| crystal | symmetry | functional | result |
|---|---|---|---|
| monoclinic Ba$_6$BiS$_2$I$_3$ | C2/m | r²SCAN+rVV10 | Ba 5d contribution to N(E$_F$) in states per eV per Ba atom 0.69; Bi 6s contribution to N(E$_F$) in states per eV per Bi atom 0.001; Bi 6p contribution to N(E$_F$) in states per eV per Bi atom 0.062; S 3p contribution to N(E$_F$) in states per eV per S atom 0.023; I 5p contribution to N(E$_F$) in states per eV per I atom 0.032 |
| orthorhombic MnFeCuGe$_2$ | Pmma | r2SCAN | Mn 3d contribution to N(E$_F$) in states per eV per Mn atom 0.59; Fe 3d contribution to N(E$_F$) in states per eV per Fe atom 0.89; Cu 3d contribution to N(E$_F$) in states per eV per Cu atom 0.098; Ge 4s contribution to N(E$_F$) in states per eV per Ge atom 0.040; Ge 4p contribution to N(E$_F$) in states per eV per Ge atom 0.22 |
| monoclinic Ca$_4$Cu$_2$Zn$_3$ | C2/m | r2SCAN | Ca 3d contribution to N(E$_F$) in states per eV per Ca atom 0.55; Cu 3d contribution to N(E$_F$) in states per eV per Cu atom 0.067; Zn 3d contribution to N(E$_F$) in states per eV per Zn atom 0.006 |
| Pd3AuAs8 | R-3 | r2SCAN | Pd 4d contribution to N(E$_F$) in states per eV per Pd atom 0.26; Au 5d contribution to N(E$_F$) in states per eV per Au atom 0.20; As 4s contribution to N(E$_F$) in states per eV per As atom 0.068; As 4p contribution to N(E$_F$) in states per eV per As atom 0.27 |
| orthorhombic Pd$_5$Cu$_3$ | Fmmm | r2SCAN | Pd 4d contribution to N(E$_F$) in states per eV per Pd atom 0.88; Cu 3d contribution to N(E$_F$) in states per eV per Cu atom 0.19 |
| tetragonal YPt$_6$Al | P4/mmm | r2SCAN | Y 4d contribution to N(E$_F$) in states per eV per Y atom 0.14; Pt 5d contribution to N(E$_F$) in states per eV per Pt atom 0.79; Al 3p contribution to N(E$_F$) in states per eV per Al atom 0.11 |
| orthorhombic ThCrB$_4$ | Pbam | r2SCAN | Th 6d contribution to N(E$_F$) in states per eV per Th atom 0.23; Th 5f contribution to N(E$_F$) in states per eV per Th atom 0.15; Cr 3d contribution to N(E$_F$) in states per eV per Cr atom 0.65; B 2p contribution to N(E$_F$) in states per eV per B atom 0.063 |
| orthorhombic Ti$_8$MoGa$_2$ | Immm | r2SCAN | Ti 3d contribution to N(E$_F$) in states per eV per Ti atom 0.90; Mo 4d contribution to N(E$_F$) in states per eV per Mo atom 0.23; Ga 4s contribution to N(E$_F$) in states per eV per Ga atom 0.013; Ga 4p contribution to N(E$_F$) in states per eV per Ga atom 0.16 |
| cubic HfVCr$_4$ | F$\bar{4}$3m | r2SCAN | Hf 5d contribution to N(E$_F$) in states per eV per Hf atom 0.25; V 3d contribution to N(E$_F$) in states per eV per V atom 0.57; Cr 3d contribution to N(E$_F$) in states per eV per Cr atom 0.58 |
| Pd7Pt4Cu | P-3m1 | r2SCAN | Pd 4d contribution to N(E$_F$) in states per eV per Pd atom 1.55; Pt 5d contribution to N(E$_F$) in states per eV per Pt atom 1.49; Cu 3d contribution to N(E$_F$) in states per eV per Cu atom 0.36 |
| Mn2MoAl | P4/mmm | r2SCAN | Mn 3d contribution to N(E$_F$) in states per eV per Mn atom 0.46; Mo 4d contribution to N(E$_F$) in states per eV per Mo atom 1.04; Al 3p contribution to N(E$_F$) in states per eV per Al atom 0.17 |
| Sc3Zr2 | R-3m | r2SCAN | Sc 3d contribution to N(E$_F$) in states per eV per Sc atom 1.08; Zr 4d contribution to N(E$_F$) in states per eV per Zr atom 1.15 |